First-principles data

We ran r2SCAN shifted to the HSE06 gap on Al₆Ca₄O₁₂Te (I-43m, no. 217) and found that its long-wavelength limit of the optical refractive index n_∞ is 1.71, its electronic dielectric constant is 2.91, its n(589 nm) is 1.75, its Abbe number V_d is 26, its absorption threshold for vertical transitions at α = 1 μm⁻¹ is 4.21 eV and its computed energy difference ΔE (absorption onset minus band gap) is 0.03 eV.